We ran harmonic transition-state theory on r2SCAN+rVV10//rev-vdW-DF2 on the reaction Al(iPr-amd)(C2H5)2* → Al(C2H5)2* + iPr-amd* on Al-terminated θ-CuAl2(001) (iPr-amd: N,N'-diisopropylacetamidinate) (remark: the same calculation in rev-vdW-DF2 missed its lab check on barriers; the saddle has no imaginary mode on a rigid slab; DFT didn't follow the whole path) and found that its base-10 logarithm of the forward reaction rate constant in s⁻¹ at 200 °C is 3.5, its base-10 logarithm of the forward reaction rate constant in s⁻¹ at 300 °C is 5.0, its base-10 logarithm of the forward reaction rate constant in s⁻¹ at 400 °C is 6.1, its log10 of the reverse rate constant in s⁻¹ at 300 °C, per site at unit coverages is 0.6 and its log10 γ at 300 °C, γ = reaction probability per gas-surface collision is -7.5.
We ran transition-state theory on HSE06-D3(BJ)//r2SCAN+rVV10 on the reaction GeH3* → GeH2* + H* (decomposition of an adsorbed fragment; the group's H moves to a surface Si atom that is two bonds from its site, and its Ge atom bonds to a surface Si atom that is bonded to its site) at the two atoms of one dimer (Si-GeH3 and Si-H) on otherwise clean Si(001)-2×1, strained by −3.0% in its plane (2.22 nm² cell) (remark: r2SCAN+rVV10 missed its lab check on barriers; a bare dimer is flat rather than buckled in some state; a state with two lone dangling bonds may have a lower, spin-polarized form) and found that its log10[k(400 °C)/s⁻¹] is 7.2, its log10[k(600 °C)/s⁻¹] is 8.4, its log10[k(800 °C)/s⁻¹] is 9.3 and its log10[k(1000 °C)/s⁻¹] is 9.8.